Crystal	Space group	Functional	Bulk elastic modulus [GPa]
RhIr$_{5}$Al$_{6}$ intermetallic	P4/mmm	MACE-MPA-0 (machine-learned potential)	253